CuNi9O10 (P-1), T = 300 K
functional: r2SCAN+U
cubic anharmonicity of the forces at classical thermal amplitudes as a percentage of the harmonic term: 18
Γ_4ph as a percentage of Γ_total for heat-carrying phonons: 9

Al2SbAs (P-4m2)
functional: DFT-r2SCAN
ordinary index of refraction n_o (E ⊥ c): 3.048
refractive index for light polarized along the c axis: 3.082

half-Heusler YAuSn, T = 300 K
functional: DFT-r2SCAN
cubic anharmonicity of the forces at classical thermal amplitudes as a percentage of the harmonic term: 16
Γ_4ph as a percentage of Γ_total for heat-carrying phonons: 6
tunnelling contribution as a percentage of thermal conductivity: 1

Ba3ScRhO6 (R-3c)
functional: DFT-r2SCAN
one-dimensional rms displacement of Ba atoms at 298 K: 0.078 Å
one-dimensional rms displacement of Sc atoms at 298 K: 0.066 Å
one-dimensional rms displacement of Rh atoms at 298 K: 0.059 Å
one-dimensional rms displacement of O atoms at 298 K: 0.083 Å

Hf(CN2)2 (Pbcn)
functional: DFT-r2SCAN
vibrational Helmholtz free energy at 50 K: 113 meV/atom
vibrational Helmholtz free energy at 100 K: 111 meV/atom
vibrational Helmholtz free energy at 200 K: 102 meV/atom
vibrational Helmholtz free energy at 298 K: 86 meV/atom
vibrational Helmholtz free energy at 600 K: 8 meV/atom
vibrational Helmholtz free energy at 1000 K: -144 meV/atom

BiInSe3 (R3m)
functional: r2SCAN+rVV10
Bi-projected ⟨ω_ph⟩: 77 1/cm
In-projected ⟨ω_ph⟩: 103 1/cm
Se-projected ⟨ω_ph⟩: 128 1/cm

LaAs2P (Pm)
functional: r2SCAN with spin–orbit coupling
remark: The undoped crystal's own electrons and holes change the coefficient by 10 μV/K or more up to 10¹⁹ per cm³ at 300 K, up to 10²⁰ at 600 K and up to 10²¹ at 900 K, and the second set's often at heavier doping and lower temperature too. Those values, of which some even have their sign reversed, hang on the overlap, and on giving electrons and holes the same relaxation time. r2SCAN can close a real gap. HSE06 gives these bands no gap
undoped Seebeck coefficient along the best-conducting direction at 300 K: 4 uV/K
undoped Seebeck coefficient along the best-conducting direction at 600 K: -26 uV/K
undoped Seebeck coefficient along the best-conducting direction at 900 K: -45 uV/K
Seebeck coeff. (intrinsic, 2nd most conductive direction, 300 K): -72 uV/K
Seebeck coeff. (intrinsic, 2nd most conductive direction, 600 K): -66 uV/K
Seebeck coeff. (intrinsic, 2nd most conductive direction, 900 K): -47 uV/K

PdGeS3 (C2/m), holes
functional: r2SCAN with spin–orbit coupling
remark: The undoped crystal's own electrons and holes change the coefficient by 10 μV/K or more up to 10¹⁸ per cm³ at 900 K, and the second set's often at heavier doping and lower temperature too. Those values hang on the gap, and on giving electrons and holes the same relaxation time. r2SCAN usually makes a gap too narrow. HSE06 gives these bands a gap of 2.22 eV
Seebeck coefficient (1e+18 cm⁻³ doping, 600 K): 671 uV/K
Seebeck coefficient (1e+19 cm⁻³ doping, 600 K): 473 uV/K
Seebeck coefficient (1e+20 cm⁻³ doping, 600 K): 281 uV/K
Seebeck coefficient (1e+21 cm⁻³ doping, 600 K): 127 uV/K